Within TASK, W_In near the a-HfO2/a-In3GaZn2O8 interface (1.3 Å into the amorphous In3GaZn2O8 from interface 1) (remark: one site in one model; a metastable level in HSE06; the glass itself may hold the carrier; includes a wider rearrangement of the stack; the same calculation in HSE06 missed its lab check) is found to have a defect level (+3/+2) above E_V of a-In3GaZn2O8 of 1.67 eV and a defect level (+2/+1) above E_V of a-In3GaZn2O8 of 1.57 eV.
missing O atom with S added, near the boundary of amorphous Al2O3 on amorphous In3GaZn2O8 (0.4 Å into the amorphous In3GaZn2O8 from interface 1) was studied in TASK (remark: one site in one model; the passivant doesn't stay bonded at the defect; includes a wider rearrangement of the stack; an unsure charge correction; the same calculation in HSE06 missed its lab check), where its defect level (+4/+2) above E_V of a-In3GaZn2O8 equals 1.00 eV.